Simulation summary

indium phosphide (InP) [F-43m], oxygen on the phosphorus sublattice at the P-core 30° Shockley partial dislocation, Burgers vector 1/6⟨112⟩, line along ⟨110⟩, glide plane (111), core structure: glide set, with its core atoms paired along the line, one defect per 16.7 Å of line
functional: HSE06 on r²SCAN geometries
remark: not checked against measurements
stable q (core site, EF − EV = Eg/2): -1 e
ground-state charge of the defect in bulk material away from the dislocation, EF at the middle of the band gap: 1 e
(+1/0) transition level above the bulk valence band maximum for the defect in bulk material: 1.14 eV

N replacing O near the interface of an amorphous HfO2 layer on amorphous InGa3Zn2O8, distance to interface 1 = 6.4 Å, in a-InGa3Zn2O8, nearest neighbors 2 × Ga, 1 × In
functional: HSE06 hybrid DFT
remark: one site in one model
M_tot (spin) for charge state -1: 0.00 Bohr magnetons
nearest-neighbor distance of the N atom, to Ga, charge state -1: 1.863 angstrom
atomic charge of N in the intrinsic atomic orbital basis, charge state -1: -1.05 e

shorted FeCAP made of (001)-oriented Pca21 Hf0.5Zr0.5O2 and Mo(110) electrodes, 8 cation monolayers, chemically ordered alloy, epitaxially strained bcc Mo, ideal abrupt monodomain, nonpolar reference cubic fluorite, Nb substituted for the electrode metal in the plane next to the film at the top interface, P pointing into the top interface
functional: PBEsol on r²SCAN+rVV10 geometries
remark: the same calculation in HSE06 missed its lab check
electron barrier height for polarization directed away from the interface: 1.31 eV
conduction-band offset from the electrode Fermi level (P toward the interface): 1.00 eV
depth of the valence-band maximum below the electrode Fermi level (P away from the interface): 2.74 eV
Φp (P pointing toward the interface): 3.05 eV

polar orthorhombic hafnia [Pca2_1], C dopant on an O site adjacent to a Si dopant on a Hf site, charge -1, spin 1/2, on the O site with 4 Hf at a mean 2.18 Å, about C1 symmetry, nucleus: Hf with 6 O at 2.04 to 2.35 Å and 1 C at 2.33 Å, 2.33 Å from the atom with the most spin
functional: DD-PBE0 on HSE06 geometries
remark: this charge is never the stable one; the electron may be partly the host's own
Voronoi spin population of the atom: 0.042 electrons

amorphous Ga-Zn mixed oxide with a molar Ga-to-Zn ratio of 1:5, O atom (neighbours Zn at 1.96 Å (which has 4 O), Zn at 1.99 Å (3 O), Zn at 2.06 Å (4 O), Zn at 2.10 Å (5 O); 2.49 Å from the defect) at an O vacancy (charge 0; the missing O was bonded to 1 Ga and 2 Zn; nearest metals Zn at 1.6 Å, Zn at 1.6 Å, Ga at 1.6 Å, Zn at 3.2 Å and Zn at 3.4 Å)
functional: LAK with a full core hole on r²SCAN geometries
remark: such values missed their lab check; a learned potential made the glass
O K-edge NEXAFS onset shift referenced to the same atom without the defect: -0.30 eV
O K-edge NEXAFS centroid shift referenced to the same atom without the defect: -0.14 eV

α-quartz SiO2(10-10) with 7.6 vicinal silanols per nm², etch step (*O)3SiF + Cl2(g) → (*O)2SiClF + *OCl (Cl2 breaking the Si-O back bond), 1.31 nm² cell
functional: HSE06-D3(BJ)//r²SCAN+rVV10 with a ωB97M-V cluster correction
remark: not checked against measurements; the reference surface relaxed to a lower form
adsorption energy of the pre-reaction complex (negative if exothermic): -0.32 eV
energy change on forming the product from the separated reactants: 2.48 eV

amorphous In-Ga mixed oxide with a molar In-to-Ga ratio of 3:1, O atom (neighbours Ga at 1.85 Å (which has 5 O), In at 2.05 Å (5 O), In at 2.12 Å (5 O); 2.39 Å from the defect) at an O vacancy (charge +2; the missing O was bonded to 3 In and 1 Ga; nearest metals In at 2.2 Å, Ga at 2.2 Å, In at 2.3 Å, In at 2.5 Å and In at 3.3 Å), broadening width 1 eV, energies corrected to reproduce the experimental peak in ZnO
functional: r²SCAN with a full core hole
remark: such values missed their lab check; a learned potential made the glass; the structure isn't a minimum in HSE06
photon energy of the 5th of 5 absorption maxima at the oxygen K edge: 544.8 eV

amorphous In-Zn mixed oxide with a molar In-to-Zn ratio of 1:2, Zn atom (bonded to 4 O; 2.83 Å from the defect) at interstitial H (charge -1; as a hydroxyl; nearest metals Zn at 2.5 Å, Zn at 2.7 Å, In at 2.8 Å, Zn at 2.8 Å and In at 3.1 Å)
functional: HSE06 on r²SCAN geometries
remark: such values missed their lab check; a learned potential made the glass; it may ionize in a larger cell; metals trap two of the electrons, and in HSE06 such forms are almost never as stable as charge +1; includes a lasting rearrangement of the glass
C_Q (e²qQ/h) of ⁶⁷Zn: -26.1 MHz

Au on Si's site with added H near the interface of SiO2 on Si0.75Ge0.25(001) strained to Si, 3.6 Å into the Si0.75Ge0.25 from interface 1
functional: TASK
remark: one site in one model; shallow levels aren't counted
energetically favoured charge state with EF at the top of the Si0.75Ge0.25 valence band: 0.00 e
favored charge state under n-type-limit conditions, EF = EC of Si0.75Ge0.25: -2 e

amorphous In-Ga-Zn oxide (In:Ga:Zn = 1:4:1), O atom (bonded to 2 Ga and 1 Zn; 3.23 Å from the defect) at interstitial H (charge +1; as a hydroxyl; nearest metals Zn at 2.5 Å, Ga at 2.5 Å, Ga at 2.6 Å, Zn at 2.6 Å and Ga at 2.7 Å)
functional: r2SCAN meta-GGA
remark: not checked against measurements; a learned potential made the glass; without the cell's charged background, about 0.2 eV higher per unit of positive charge; with the core hole its sign may differ
initial-state O 1s core-level shift (CLS) from the mean O binding energy in the defect-free film: -0.20 eV
initial-state contribution to the O 1s binding energy shift, referenced to the same atom with no defect present: 0.40 eV

periclase (magnesium oxide), Li dopant on a Mg site, charge +1, spin 1, about Cs symmetry, nucleus: O with 6 Mg at 2.08 to 2.14 Å, 2.95 Å from the atom with the most spin, mean of 2 alike
functional: HSE06 hybrid DFT
remark: HSE06, which gave the structure, may spread the hole too far
l = 1 component of the spin population in the atom's PAW sphere: 0.037 electrons

reaction cyclo[CH2CH2CH2CHCH]* → cyclo[CH2CH2CHCHCH]* + H* on Si-terminated ZrSi2(021) (axes c < a < b)
functional: r²SCAN+rVV10//rev-vdW-DF2
remark: the same calculation in rev-vdW-DF2 missed its lab check
activation energy (Ea) relative to the adsorbed reactant state: 1.21 eV
transition-state energy referenced to the vapor-phase reactant: -0.29 eV

clean (10-10) facet of AlN, etch step CCl4(g) → CCl3 (on 2 Al) + Cl (on 1 Al), where the CCl3 is held only through its Cl, with no bond from its C to the surface (CCl4 breaking its C-Cl bond), 0.93 nm² surface cell
functional: rev-vdW-DF2//r²SCAN+rVV10
remark: not checked against measurements
adsorption energy of the pre-reaction complex (negative if exothermic): -0.91 eV

lone Cr atom adsorbed on H-covered Si(100)-2×1 (two H per dimer, one on each Si atom)
functional: r²SCAN+rVV10
remark: this method missed its lab check on metal adatoms; one such structure, met by chance
adsorption energy from the free atom, once it has entered or rearranged the surface: -1.607 eV

alpha-aluminum oxide [R-3c], Ge dopant on an Al site adjacent to a Zr dopant on an Al site, most stable geometry for each charge state
functional: r2SCAN meta-GGA
remark: not checked against measurements
algebraically smallest eigenvalue of Pij, the elastic dipole tensor, in the 0 charge state (positive if the crystal expands): 27.5 eV
second-largest principal component of the elastic dipole tensor for charge state 0 (positive if the defect expands the lattice): 35.0 eV
elastic dipole tensor, max. principal value (q = 0, > 0 for expansion): 35.0 eV

gaseous PMe2(OSiMe3), name: dimethyl(trimethylsiloxy)phosphine
functional: CCSD(T)//ωB97X-D3(BJ)
remark: not checked against measurements
vertical ionization energy: 8.41 eV
adiabatic ionization potential: 7.50 eV